{"formula": "LuHBrI", "sg": "P-3m1", "case": "P-3m1 order with 15% unlike pairs", "xc": "r2SCAN+D3(BJ)", "energy difference ΔE with respect to the P3̄m1 arrangement having 10% dissimilar-atom pairs [meV/atom]": 0.657}